[MACE-MPA-0 (machine-learned potential)] Zr3V (Fm-3m, no. 225) (remark: doubtful: the cell and its end members may not have kept one structure): energy of mixing from V and Zr in the Im-3m structure = 102.2 meV/atom